r2SCAN meta-GGA run on Er3CuSnS7 (P63, no. 173) finished: E(VB) − E(VB−1) = 0.00 eV
r²SCAN+rVV10 run on Ca5Ge2Te2 (Cmce) finished: E(VB) − E(VB−1) = 0.00 eV
r²SCAN+rVV10 run on TlInSiS4 (Pnma, no. 62) finished: E(VB) − E(VB−1) = 0.00 eV
r2SCAN meta-GGA run on strontium fluoride (Pnma, no. 62) finished: E(VB) − E(VB−1) = 0.00 eV
r2SCAN meta-GGA run on KAg3Se2 (C2/m, no. 12) finished: E(VB) − E(VB−1) = 0.02 eV
r2SCAN meta-GGA run on dolomite-type MgCd(CO3)2 (R-3, no. 148) finished: E(VB) − E(VB−1) = 0.02 eV
r2SCAN meta-GGA run on TlNd(SeO4)2 (C2/m, no. 12) finished: E(VB) − E(VB−1) = 0.33 eV
r²SCAN+rVV10 run on C24H44N2O4 (P-1, no. 2) finished: E(VB) − E(VB−1) = 0.02 eV
r2SCAN meta-GGA run on sodium alanate (Cmcm, no. 63) finished: E(VB) − E(VB−1) = 0.00 eV
r2SCAN meta-GGA run on TlScS2 (P63/mmc, no. 194) finished: E(VB) − E(VB−1) = 0.83 eV
r2SCAN meta-GGA run on NaNd(SeO4)2 (I-4m2, no. 119) finished: E(VB) − E(VB−1) = 0.01 eV
r2SCAN meta-GGA run on Sn2Ge2O7 (P-1, no. 2) finished: E(VB) − E(VB−1) = 0.02 eV
r2SCAN meta-GGA run on NbVO5 (P4/nmm, no. 129) finished: E(VB) − E(VB−1) = 0.00 eV
r²SCAN+rVV10 run on Rb4BiH (Cmcm, no. 63) finished: E(VB) − E(VB−1) = 0.10 eV
r²SCAN+rVV10 run on RbSb3Se5 (Pnma, no. 62) finished: E(VB) − E(VB−1) = 0.00 eV
r2SCAN meta-GGA run on beta-silicon triboride finished: E(VB) − E(VB−1) = 0.08 eV
r²SCAN+rVV10 run on Cs3GeS3 (C2/m) finished: E(VB) − E(VB−1) = 0.40 eV
r2SCAN meta-GGA run on Cs2SrPuO6 (Fm-3m) finished: E(VB) − E(VB−1) = 0.00 eV
r2SCAN meta-GGA run on Ba3Sb2(PO4)4 (C2/c) finished: E(VB) − E(VB−1) = 0.15 eV
r2SCAN meta-GGA run on In2F3 (C2/m, no. 12) finished: E(VB) − E(VB−1) = 2.05 eV
r2SCAN meta-GGA run on LiYS2 (R-3m, no. 166) finished: E(VB) − E(VB−1) = 0.07 eV
r²SCAN+rVV10 run on C6H16MgO8 (P21/c, no. 14) finished: E(VB) − E(VB−1) = 0.00 eV
r2SCAN meta-GGA run on Sr10O(PO4)6 (P3, no. 143) finished: E(VB) − E(VB−1) = 0.00 eV
r²SCAN+rVV10 run on Ba6RhN2Br3 (C2/m, no. 12) finished: E(VB) − E(VB−1) = 0.01 eV
r2SCAN meta-GGA run on O3-NaScO2 (R-3m, no. 166) finished: E(VB) − E(VB−1) = 0.00 eV
r²SCAN+rVV10 run on C6H9NO5S (P21) finished: E(VB) − E(VB−1) = 0.03 eV
r²SCAN+rVV10 run on Fr2KInBr6 (Fm-3m, no. 225) finished: E(VB) − E(VB−1) = 0.00 eV
r2SCAN meta-GGA run on zircon-type thorium silicate finished: E(VB) − E(VB−1) = 0.00 eV
r²SCAN+rVV10 run on C18H10Cl2O2 (P-1, no. 2) finished: E(VB) − E(VB−1) = 0.08 eV
r²SCAN+rVV10 run on ZrP2Se7 (Fddd, no. 70) finished: E(VB) − E(VB−1) = 0.11 eV
r2SCAN meta-GGA run on BaIn2O4 (Fd-3m, no. 227) finished: E(VB) − E(VB−1) = 0.00 eV
r²SCAN+rVV10 run on K2CdZn2Te4 (C2/m, no. 12) finished: E(VB) − E(VB−1) = 0.42 eV